Simulation summary

With HSE06 ΔSCF on r2SCAN geometries, we obtain for a Zn atom (neighbours O at 1.93, 1.93, 1.96 and 2.12 Å; nearest metal Zn at 2.94 Å; 3.39 Å from the defect) at an O vacancy (charge +2; the missing O was bonded to 2 In and 1 Zn; nearest metals Zn at 2.0 Å, In at 2.1 Å, In at 2.3 Å, Zn at 2.7 Å and Zn at 3.1 Å) in amorphous InGaZnO4 (remark: not checked against measurements; a learned potential made the glass; without the cell's charged background, about 0.2 eV higher per unit of positive charge) a Zn 2p core-level binding energy shift relative to the Zn average in the defect-free film of -0.07 eV.
Calculations on Te on Si's site in diamond cubic Si (space group Fd-3m) (charge +1, 1 unpaired electron, no free-carrier scattering) with HSE06 (partly with r2SCAN force constants) + T-matrix and Boltzmann transport (remark: the same calculation in r2SCAN missed its lab check on dopants that give free carriers; leaves out scattering by the defect's spin or reorientation; from a small supercell, whose images affect the defect strongly) yield a κ_ph (T = 300 K, n_def = 1 × 10¹⁷ cm⁻³) of 173 W/m-K, a phonon thermal conductivity at room temperature and a defect density of 1 × 10¹⁸ cm⁻³ of 164 W/m-K, a lattice thermal conductivity at room temperature for a defect concentration of 1 × 10¹⁹ cm⁻³ of 129 W/m-K and a lattice thermal conductivity at room temperature for a defect concentration of 1 × 10²⁰ cm⁻³ of 64.3 W/m-K.
Calculations on the reaction Ru(PhEt)(Et-chd) → Ru(PhEt)* + Et-chd* (Ru(PhEt)(Et-chd) = (1-ethyl-1,4-cyclohexadiene)(ethylbenzene)ruthenium) at a full inhibitor layer of bis(dimethylamino)dimethylsilane (bound by SiMe2(NMe2)2 → SiC6H17N2* + ½ H2; 1.9 per nm²), less one molecule per cell, on bare Ru(0001) (1.57 nm² cell) with optB88-vdW//r2SCAN+rVV10 (remark: not checked against measurements; its electronic state is in doubt) yield a ΔE_rxn (separated reactants → adsorbed products) of -1.69 eV.
With B2GP-PLYP-D3(BJ)//ωB97X-D3(BJ), we obtain for gaseous RhCp(PMe3) (name: (cyclopentadienyl)(trimethylphosphine)rhodium) (remark: not checked against measurements; a ground state's spin is unsure) a first vertical ionization energy of 5.92 eV, an adiabatic ionization potential of 5.55 eV, a vertical electron affinity of 0.74 eV and an EA_adiab of 1.04 eV.
With r2SCAN+rVV10, we obtain for wurtzite AlN with Zn on 16.7% of the cation sites and Si on 16.7% of the cation sites (stress-free, one quasi-random Al32Zn8Si8N48 cell) an effective coordination of Al atoms of 3.9, an average bond length of Al of 1.881 Å, an effective coordination of Zn atoms of 3.9, an average bond length of Zn of 2.007 Å, an effective coordination of Si atoms of 3.9 and an average bond length of Si of 1.767 Å.
With scalar-relativistic r2SCAN, we obtain for a neutral B atom interacting with a neutral Hf atom in vacuum (most stable electronic state found) an energy of the next electron configuration found above the lowest at 0.15 Å separation of 0.95 eV, an energy of the next electron configuration found above the lowest at 0.2 Å separation of 0.92 eV, an energy of the next electron configuration found above the lowest at 0.25 Å separation of 0.63 eV, an energy of the next electron configuration found above the lowest at 0.3 Å separation of 0.06 eV, an energy of the next electron configuration found above the lowest at 0.35 Å separation of 0.96 eV and an energy of the next electron configuration found above the lowest at 0.7 Å separation of 0.65 eV.
Calculations on a neutral C atom interacting with a neutral Ge atom in vacuum (Φ = V/V_C, with V_C the bare-nucleus Coulomb repulsion, lowest electronic state found) with scalar-relativistic r2SCAN (remark: not checked against measurements) yield a screening function at r = 0.9 Å of 0.0152, a screening function at r = 1 Å of 0.0101, a screening function at r = 1.1 Å of 0.00624, a screening function at r = 1.2 Å of 0.00337, a screening function at r = 1.3 Å of 0.00132 and a screening function at r = 1.4 Å of -7.82e-05.
With r²SCAN, we obtain for a Ga atom (bonded to 4 O; to 5 O without the defect; 2.20 Å from the defect) at an O vacancy (charge +2; the missing O was bonded to 4 Ga; nearest metals Ga at 1.9 Å, Ga at 2.1 Å, Ga at 2.2 Å, Ga at 2.4 Å and Ga at 3.6 Å) in amorphous GaZnO_x (Ga/Zn = 5/1) (remark: not checked against measurements; a learned potential made the glass; without the cell's charged background, about 0.2 eV higher per unit of positive charge; with the core hole its sign may differ) an initial-state Ga 1s binding energy relative to the average for gallium in the defect-free film of 0.47 eV and an initial-state Ga 1s core-level binding energy shift relative to the same atom in the defect-free structure of 0.28 eV.